DFT results

monoclinic SnSrSeS (Cm) by AM05 (remark: doubtful: it includes the strain energy of another functional's geometry) => ΔE_mix vs. Cm SrSnS2 and Cm SrSnSe2 7.630 meV/atom
trigonal MoNbN2 (P-31m) by GGA-PBEsol (remark: doubtful) => ΔE_mix vs. P63/mmc MoN and P63/mmc NbN -15.29 meV/atom
WMo3P6As2 (Cm), O substituting for P (site 2 of 6), 1 in 18 by r2SCAN+D3(BJ) => average DOS within approximately ±0.4 eV of the Fermi level 0.227 states/eV per atom
triclinic TiCsSeS2 (P-1), (110) slab, 10.3 Å slab by HSE => conduction band minimum below the vacuum level 3.36 eV
Pb2FeTaO6 (I4/m), (100) surface, 5.6 Å film by r²SCAN (remark: not the ground state) => total magnetic moment per atom 0.50 μB per atom
hexagonal MgCN2 (P63/mmc), In replacing Mg, 1 of 18 replaced by MACE-MPA-0 (machine-learned potential) => energy of substitution 2.36 eV
trigonal MgBa2F6 (P-3m1) by r²SCAN => a-axis length 5.747 Å, unit cell dimension c 4.491 Å
tausonite (TiSrO3), C replacing O, 1 of 24 replaced by BEEF-vdW (remark: doubtful: it includes the strain energy of another functional's geometry) => energy of substitution 8.27 eV
triclinic AgGeSiP3 (P1) by r²SCAN => a-axis length 3.753 Å, b-axis length 5.609 Å, unit cell dimension c 6.641 Å, crystal density 4.150 g/cm³, average nearest-neighbor distance 2.282 Å, average nearest-neighbor distance around Ge (CN = 4) 2.342 Å
tetragonal Al2MoW5 (P-4m2), neutral Al vacancy, supercell of 32 atoms by HSE => average DOS within approximately ±0.4 eV of the Fermi level 0.292 states/eV per atom
monoclinic AlGaN2 (Cm), (010) slab, 6.3 Å slab by GGA-PBEsol => valence band maximum below the vacuum level 5.94 eV
NbTa10, slab cut parallel to the (001) plane, ~7 Å thick ({510} of the parent cubic lattice), outermost Ta replaced by W by GGA-PBEsol => average nearest-neighbor distance 2.667 Å, thickness between the outermost atoms 5.764 Å, separation between a replacement atom and the closest atom in the rest of the thin film 2.610 Å
trigonal MnTlSbI6 (P312), neutral Li in an interstitial position, supercell of 27 atoms by WC => M_tot per cell 14.05 Bohr magnetons, maximum site-projected spin moment 4.210 Bohr magnetons
monoclinic Hg2AsCl2 (C2/m) by r²SCAN => a-axis length 14.10 Å, b-axis length 8.298 Å, unit cell dimension c 9.000 Å
MgCu4P2, (001) film, about 9 Å thick (on the ordered crystal's own axes) by r²SCAN => WF 4.90 eV
CaPdAs2 (Cmcm), (001) surface, 4.6 Å film by HSE03 => WF 4.30 eV
Ba3In2WO9 (P-3m1), neutral In-on-Ba antisite (site 2 of 2), 45-atom cell by r²SCAN => M_tot per cell 1 Bohr magnetons
La2Cu4GeP3 (P-4m2) by r2SCAN+SOC => average DOS within approximately ±0.4 eV of the Fermi level 0.162 states/eV per atom
tetragonal Al3Zr12Sc (P4/mmm), neutral Zr vacancy (site 5 of 5), 32-atom simulation cell, with respect to the elemental phases by GGA-PBEsol => E_form 2.38 eV
tetragonal Al4RhRu3 (P4/mmm), (110) slab, 8.4 Å slab by HSE (remark: doubtful: it includes the strain energy of another functional's geometry) => surface energy 2.47 J/m²
La6Bi2AsTe3 (P-1), neutral Te vacancy (site 1 of 2), 36-atom cell, from the pure elements by GGA-PBEsol => E_form 4.14 eV
orthorhombic SnSi3O8 (Immm) by GGA-PBEsol => mean atomic volume 8.9 Å^3/atom
hexagonal Al3Ga2Sr2Ba (P63/mmc) by GGA-PBEsol => average DOS within approximately ±0.4 eV of the Fermi level 0.457 states/eV per atom
tetragonal DyLiRb2Br6 (P4/mmm) by SOGGA11 (remark: doubtful: it includes the strain energy of another functional's geometry) => heat of formation -1.48 eV/atom